Simulation summary

At the GGA-PBEsol level, HfTiS4 (P-4m2, #115) (remark: doubtful: it includes the strain energy of another functional's geometry) shows a ΔHf of -1.3 eV/atom.

At the r²SCAN level, Cu2NiS3 (P-6m2, #187) (remark: doubtful: it includes the strain energy of another functional's geometry) shows a ΔHf of -0.3 eV/atom.

At the GGA-PBE level, WZr2TiSi4 (Pm, #6) shows a ΔHf of -0.6 eV/atom.

At the GGA-PBEsol level, Cu2AgIn (F-43m) shows a ΔHf of 0.1 eV/atom.